First-principles data

The etch step (*O)SiF3 + H2O(g) + H2O(g) → *OH + H2O(g) + SiF3(OH)(g) (H2O breaking the last Si-O back bond, with a second H2O as the proton's relay; once the site has reacted with 2 HF) on α-cristobalite SiO2(101) with 4.9 single silanols per nm² (1.63 nm² cell) was studied in r2SCAN+rVV10 (remark: this method missed its lab check on barriers; a higher saddle may lie on the way; the saddle covers only a later part of the step; the saddle covers only part of the step), where its E_a,rev (from adsorbed products) equals 0.57 eV.